Calculated properties

At the DD-PBE0 on HSE06 geometries level, a Be_In center in bixbyite In2O3 (No. 206) (S = 1/2 center of charge 0 and roughly C1 symmetry, on the In site coordinated by 6 O at 2.19 Å on average) (remark: a lower, rearranged state exists) shows a net spin on all the Be atoms of 0.00 electrons, a net spin on all the In atoms of -0.02 electrons and a net spin on all the O atoms of 1.03 electrons.